First-principles data

Ag₃Te₂ (P4mm, tetragonal); r²SCAN+rVV10; electrons per atom (filled shells, Ag 4d): 9.9; band centre from the Fermi level (filled shells, Ag 4d): -4.55 eV; electrons per atom (filled shells, Te 5s): 1.9; band centre from the Fermi level (filled shells, Te 5s): -11.32 eV; electrons per atom (filled shells, Te 5p): 4.6; band centre from the Fermi level (filled shells, Te 5p): -2.73 eV
Na₂BO₃H (Pnma, orthorhombic); DFT-r2SCAN; electrons per atom (filled shells, H 1s): 0.4; band centre from the valence band top (filled shells, H 1s): -6.79 eV; electrons per atom (filled shells, B 2p): 1.1; band centre from the valence band top (filled shells, B 2p): -3.97 eV; electrons per atom (filled shells, O 2p): 5.1; band centre from the valence band top (filled shells, O 2p): -2.52 eV
IrNi₂Fe₃ (Cmmm, orthorhombic); DFT-r2SCAN; electrons per atom (filled shells, Fe 3d): 6.6; band centre from the Fermi level (filled shells, Fe 3d): -3.13 eV; electrons per atom (filled shells, Ni 3d): 8.8; band centre from the Fermi level (filled shells, Ni 3d): -2.31 eV; electrons per atom (filled shells, Ir 5d): 8.1; band centre from the Fermi level (filled shells, Ir 5d): -3.43 eV
Y4Mg7Si6 (C2/m); DFT-r2SCAN; electrons per atom (filled shells, Y 4d): 2.3; band centre from the Fermi level (filled shells, Y 4d): -2.51 eV; electrons per atom (filled shells, Si 3p): 3.9; band centre from the Fermi level (filled shells, Si 3p): -2.63 eV
C₆H₁₆BrN (P2₁, monoclinic); r²SCAN+rVV10; electrons per atom (filled shells, Br 4p): 5.7; band centre from the valence band top (filled shells, Br 4p): -0.17 eV
LiFeO2 (Pna21); r²SCAN+U; electrons per atom (filled shells, Fe 3d): 5.7; band centre from the valence band top (filled shells, Fe 3d): -4.66 eV; electrons per atom (filled shells, O 2p): 5.2; band centre from the valence band top (filled shells, O 2p): -2.13 eV
Mo₂RuSe₄ (P1, triclinic); DFT-r2SCAN; electrons per atom (filled shells, Ru 4d): 7.0; band centre from the valence band top (filled shells, Ru 4d): -3.21 eV; electrons per atom (filled shells, Mo 4d): 5.1; band centre from the valence band top (filled shells, Mo 4d): -2.69 eV; electrons per atom (filled shells, Se 4p): 4.3; band centre from the valence band top (filled shells, Se 4p): -3.26 eV
ScMgRbTe₃ (P2₁/m, monoclinic); r²SCAN+rVV10; electrons per atom (filled shells, Rb 4p): 6.0; band centre from the valence band top (filled shells, Rb 4p): -11.27 eV; electrons per atom (filled shells, Sc 3d): 1.6; band centre from the valence band top (filled shells, Sc 3d): -1.86 eV; electrons per atom (filled shells, Te 5s): 1.8; band centre from the valence band top (filled shells, Te 5s): -10.38 eV
Ni2MnTi3(PO4)6 (R3); r²SCAN+U; electrons per atom (filled shells, P 3p): 1.0; band centre from the valence band top (filled shells, P 3p): -7.14 eV; electrons per atom (filled shells, O 2p): 5.0; band centre from the valence band top (filled shells, O 2p): -4.93 eV
CuRb₃Si₄ (Pmmn, orthorhombic); DFT-r2SCAN; electrons per atom (filled shells, Rb 4p): 6.0; band centre from the valence band top (filled shells, Rb 4p): -11.96 eV; electrons per atom (filled shells, Cu 3d): 9.8; band centre from the valence band top (filled shells, Cu 3d): -2.54 eV; electrons per atom (filled shells, Si 3p): 3.1; band centre from the valence band top (filled shells, Si 3p): -2.04 eV
Ga₂BiTe₄ (I4/m, tetragonal); r²SCAN+rVV10; electrons per atom (filled shells, Ga 4p): 1.9; electrons per atom (filled shells, Te 5s): 1.8; band centre from the valence band top (filled shells, Te 5s): -10.61 eV; electrons per atom (filled shells, Te 5p): 4.3; band centre from the valence band top (filled shells, Te 5p): -2.20 eV
FeMnNbGe (F4̄3m, cubic); DFT-r2SCAN; electrons per atom (filled shells, Nb 4d): 4.5; band centre from the Fermi level (filled shells, Nb 4d): -2.73 eV; electrons per atom (filled shells, Mn 3d): 5.9; band centre from the Fermi level (filled shells, Mn 3d): -1.98 eV; electrons per atom (filled shells, Fe 3d): 6.9; band centre from the Fermi level (filled shells, Fe 3d): -2.31 eV